## Mo4SiB (space group P4/mcc)
r2SCAN results
CIELAB lightness L*: 80
color coordinate a*: 1
b*: 3
CIELAB chroma C*: 3

## Ca5Zn4Al (space group P4/mmm)
r2SCAN results
spectral width of the hyperbolic regime: 0.00 eV
mean ε2 over 800–2500 nm (interband only, no Drude term): 12

## Pa2CrNa2Se6 (space group P-1)
r2SCAN+rVV10 shifted to the HSE06 gap results
long-wavelength index of refraction: 2.38
ion-clamped dielectric constant: 5.64
real refractive index (589 nm): 2.41
Δn (long-wavelength limit): 0.311
optical anisotropy Δn (589 nm): 0.407
photon energy at which the direct absorption coefficient reaches 1 μm⁻¹: 1.98 eV

## CrOF3 (space group P41)
r2SCAN+U results
Curie point Tc: 16 K
molecular-field ordering temperature: 22 K
θCW: 22 K
bandwidth of spin-wave excitations: 22 meV
spin-wave exchange stiffness D: 31 meV Å²
exchange constant A: 0.21 pJ/m